{"formula": "tetragonal Nd-Th compound NdTh5", "sg": "P4/mmm", "xc": "r²SCAN", "density [g/cc]": 11.10, "formation energy with respect to competing phases [meV atom⁻¹]": 20, "Fermi-level density of states [per eV per atom]": 1.11}